a-SiO2 with a surface OH coverage of 4.1 per nm², reaction O-H* + Ru(cymene)(chd) → O-Ru(cymene)(chd·H)* (Ru(cymene)(chd) = (1,3-cyclohexadiene)(p-cymene)ruthenium) at a full inhibitor layer of (dimethylamino)trimethylsilane (bound by SiMe3(NMe2) + H* → SiC3H9* + C2H7N; 2.8 per nm²), 1.45 nm² surface unit cell, gas-phase pressure of 10 Pa | transition-state theory on HSE06-D3(BJ)//r2SCAN+rVV10 (remark: not checked against measurements; a spectator ligand has slipped on or left its metal; one patch of a glass that a learned potential made; the slab has a lower form; with estimated vibrations) | Arrhenius parameter E_a for the rate constant from the adsorbed state at 250 °C 3.32 eV | decadic logarithm of the rate coefficient in s⁻¹ for reaction out of the adsorbed state at 250 °C -20.0 | log10 k_r (reverse reaction, k_r in s⁻¹) at 250 °C 3.3 | log10 of forward reaction events per site per second at 250 °C, disregarding the reverse reaction -28.9
C in Fd-3m, ordered alloy with N on 1 of 16 C sites, neutral C15N cell of symmetry R3m, in shear on (111) along [11-2], other stresses relaxed | r²SCAN (remark: the cell distorts with no load, and only one orientation of that was followed) | energy increase ΔE relative to the unsheared crystal at 1.4% shear strain 1.6 meV per atom | energy increase ΔE relative to the unsheared crystal at 3.5% shear strain 10.0 meV per atom | energy increase ΔE relative to the unsheared crystal at 5.2% shear strain 22.2 meV per atom | energy increase ΔE relative to the unsheared crystal at 6.1% shear strain 29.9 meV per atom | energy increase ΔE relative to the unsheared crystal at 7% shear strain 38.7 meV per atom | energy increase ΔE relative to the unsheared crystal at 8.8% shear strain 59.0 meV per atom
initially bare Ir(111), after adsorbing 1.3 F per nm², 0.76 nm² cell | RPBE//r2SCAN+rVV10 (remark: r2SCAN+rVV10 missed its lab check on level shifts) | work function Φ 5.79 eV | modification-induced work function change, ΔΦ 0.43 eV
monoclinic InGaZnO4 in P2/m, monoclinic, vacancy-W pair (V_Zn–W_In), Ga and Zn ordered in rows, charge +2, spin 1/2, on the In site with 6 O at a mean 2.19 Å, about C1 symmetry, nucleus: Ga with 4 O at 1.85 to 1.88 Å, 2.54 Å from the atom with the most spin | r2SCAN on HSE06 geometries (remark: not fully relaxed) | C_Q(⁶⁹Ga) 13.4 MHz | Voronoi spin population of the atom -0.005 electrons
clean RuAl(110), O atom (bonded to H and O, and to Ru of the surface) of intact adsorbed H2O2, surface coverage 1.00 nm⁻² | r2SCAN ΔSCF on r2SCAN+rVV10 geometries (remark: its lab check passed, but had no case like this; at best metastable, as a reacted form is lower) | O 1s core-electron binding energy (CEBE) from E_F on a scale anchored to one measured line 533.20 eV
amorphous 2:1:3 indium-gallium-zinc oxide, O atom (bonded to 2 In, 1 Ga and 1 Zn at 1.94 to 2.24 Å), sample 2, generated by quenching, no defect introduced | r²SCAN (remark: such values missed their lab check; a learned potential made the glass) | ¹⁷O quadrupolar coupling constant C_Q 2.61 MHz | quadrupole asymmetry parameter η 0.47
aqueous wet-etch step in which water breaks the Ge-H bond of the germanium model cluster GeH(GeH3)2-H, direct mechanism in pure water, no adduct, 2 extra explicit H2O | PBE0-D3(BJ)/SMD//B3LYP-D4 (remark: this method missed its lab check; the change with temperature is unreliable; ωB97M-V's barriers for Ge and SiGe are far above those from measured etch rates) | log10 of the per-bond transition state theory rate in s⁻¹ at 80 °C in pure H2O -19.5 | log10 of the per-bond transition state theory rate in s⁻¹ at 160 °C in pure H2O -15.1
CH3CC adsorbed on Ru(0001) | optB88-vdW//rev-vdW-DF2 (remark: the same calculation in rev-vdW-DF2 missed its lab check) | formation energy with CH4(g) and H2(g) as reference states 2.34 eV
surface-hydroxylated m-HfO2(-111) (2.3 OH_t and 2.3 OH_br per nm²), C atom (in C4H10O3P; bonded to 2 H, C and P) of reacted BuPO3H2 (split into C4H10O3P (on Hf) and H (on O)), surface coverage 0.76 nm⁻² | r2SCAN ΔSCF on r2SCAN+rVV10 geometries (remark: not checked against measurements; other products may be lower) | core-level C 1s binding-energy shift (relative to C bonded to 2 H, C and P in gaseous BuPO3H2) -0.59 eV | initial-state part of the C 1s shift (relative to C bonded to 2 H, C and P in gaseous BuPO3H2) 0.38 eV | final-state (screening) part of the C 1s shift (relative to C bonded to 2 H, C and P in gaseous BuPO3H2) -0.97 eV
gas-phase reaction PtF → Pt + F | r2SCAN-D4//PBE0-D3(BJ) (remark: not checked against measurements; spin-orbit coupling is treated only roughly; a ground state's spin is unsure; the program warned about an electronic state) | BDE at 298 K 308.9 kJ mol⁻¹
Ti(CH3NCH2)(N(CH3)2) adsorbed on Si/Ti-terminated C54-TiSi2(131) (axes a < b < c) | rev-vdW-DF2 | minimum bond length from adsorbed-species titanium to surface silicon 2.58 Å | d_min(Ti_ads-Ti_surf) 2.93 Å | minimum bond length from adsorbed-species nitrogen to surface titanium 2.05 Å | internal Ti-C bond length of the adsorbate 2.12 Å | maximum Ti-N bond length within the adsorbate 2.14 Å | maximum C-N bond length within the adsorbate 1.48 Å
free pair of neutral sulfur and iridium atoms, lowest of the calculated electronic states | scalar-relativistic r2SCAN | highest occupied molecular orbital energy at a separation of 1.3 Å -4.49 eV | highest occupied molecular orbital energy at a separation of 1.4 Å -4.53 eV | highest occupied molecular orbital energy at a separation of 1.5 Å -4.67 eV | highest occupied molecular orbital energy at a separation of 1.6 Å -4.87 eV | highest occupied molecular orbital energy at a separation of 1.8 Å -5.73 eV | highest occupied molecular orbital energy at a separation of 2 Å -5.97 eV
gaseous Pb(OtBu)2 | ωB97M-V//PBE0-D3(BJ) | ground-state 2S+1 1
amorphous In-Ga-Zn oxide (In:Ga:Zn = 3:2:1), O atom (of a hydroxyl; neighbours Ga at 2.05 Å (which has 6 O), In at 2.26 Å (5 O), In at 2.54 Å (5 O); H at 0.984 Å; 0.98 Å from the defect) at interstitial H (charge +1; as a hydroxyl; nearest metals Ga at 2.4 Å, In at 2.6 Å, Zn at 2.6 Å, Ga at 2.8 Å and In at 3.1 Å) | HSE06 on r2SCAN geometries (remark: such values missed their lab check; a learned potential made the glass) | ¹⁷O quadrupolar coupling constant C_Q -5.19 MHz | quadrupole asymmetry parameter η 0.59
silicon (100)-(2×1) with a single chlorine on each dimer atom, etch step (*Si)GeCl3 → *SiCl + GeCl2(g) (GeCl2 leaving; once the site has reacted with 2 Cl2; Ge in place of the reacting Si atom), cell area 1.18 nm² | HSE06-D3(BJ)//r2SCAN+rVV10 (remark: r2SCAN+rVV10 missed its lab check on barriers; includes the strain of a crowded layer) | activation barrier from an intermediate 0.22 eV | reverse barrier from the adsorbed products 0.88 eV | overall barrier including desorption (largest rise from any state to a later one) 0.48 eV
amorphous Al2O3 on bixbyite In2O3(001), O atom (bonded to 2 Al at 1.77 to 1.90 Å and 1 In at 2.11 Å; 1.6 Å from the defect's centre; 0.7 Å into the amorphous Al2O3 from the interface) at an O vacancy (charge +2; 1.2 Å into the amorphous Al2O3 from the interface) in a stack | r2SCAN ΔSCF on HSE06 geometries (remark: atoms' shifts narrowly missed their lab check; one small model of the interface; includes this model's interface dipole) | core-level O 1s binding-energy shift (relative to the mean line inside the bixbyite In2O3 without the defect) 1.94 eV
monoclinic (P21/c) ZrO2 with Sc on 12.5% of the cation sites and compensating vacancies on 3.12% of the O sites, stress-free, one quasi-random Zr28Sc4O62 cell | r2SCAN+rVV10 | β angle 99.3 deg | volume/cation 35.01 Å^3
free pair of neutral selenium and tantalum atoms, sign convention: + for a positive Ta end, state: lowest found | scalar-relativistic r2SCAN | dipole moment μ at an interatomic distance of 0.8 Å -1.15 D | dipole moment μ at an interatomic distance of 0.9 Å -0.91 D | dipole moment μ at an interatomic distance of 1 Å -0.66 D | dipole moment μ at an interatomic distance of 1.1 Å -1.51 D | dipole moment μ at an interatomic distance of 1.2 Å -1.97 D | dipole moment μ at an interatomic distance of 1.3 Å -1.33 D
loss of H⁺ from [Co(H2O)6]²⁺ to form [Co(OH)(H2O)5]⁺ in aqueous solution | ωB97M-V/SMD//B3LYP-D4 with 12 explicit outer waters (remark: this method missed its lab check; the method's mean absolute error on like measurements is 1.6 log units) | negative base-10 logarithm of the acid dissociation constant at 25 °C 7.7 | Δ_rG⦵(25 °C) 43.7 kJ mol⁻¹
As3≡Ga• dangling bond near the HfO2/GaAs(110) interface, 1.0 Å into the GaAs from interface 1, the upper (110) face of GaAs against HfO2, total charge 0, reaction: Ga• + H2 → Ga-H + H | HSE (remark: one path at one site in one model; the H2 is bound to the site; the released atom ends up bonded, not free; an end point may not be fully relaxed; the products have a lower arrangement; not checked against measurements) | energy change from the isolated neutral dangling bond and gaseous H2 to the final state 0.73 eV
wz-AlN with a cation-site Sc concentration of 33.3%, film orientation (0001), -1% biaxial strain, Al32Sc16N48 simulation cell, one quasi-random structure | DFT-LDA (remark: the same calculation in r2SCAN+rVV10 missed its lab check) | ε_∞ perpendicular to c 5.34 | optical dielectric constant along the c-axis 5.62
indium-doped HfO2 in the polar Pca2_1 phase, In on 18.8% of cation sites with compensating V_O on 4.69% of O sites, zero external stress, one special quasi-random Hf26In6O61 cell, domain-wall-free switching with interchange of the spacer and polar layers | GGA-PBEsol (remark: not checked against measurements) | polarization switching barrier 49.2 meV per formula unit | E_reversed − E_initial (dopants fixed in place) 40.2 meV per formula unit | spontaneous polarization P_s (half the switched charge along c) 42.6 μC/cm²
free pair of neutral argon and tin atoms, lowest state identified, atoms colliding head-on, vs. initial relative kinetic energy | scalar-relativistic ωB97M-V (remark: not checked against measurements) | classical turning point at 1000 eV 0.592 Å | classical turning point at 3000 eV 0.3993 Å
wurtzite ZnO doped with Ga (4.17% of cation sites), charge-compensated by cation vacancies (2.08% of cation sites), stress-free, Zn45Ga2O48 SQS supercell, one configuration, monodomain | r²SCAN (remark: the same calculation in r2SCAN+rVV10 missed its lab check) | piezoelectric charge coefficient (d33) 12.4 pm/V | piezoelectric charge coefficient (d31) -6.3 pm/V | piezoelectric charge coefficient (d15) -12.8 pm/V | effective d33,f of a film clamped by its substrate, along c 6.00 pm/V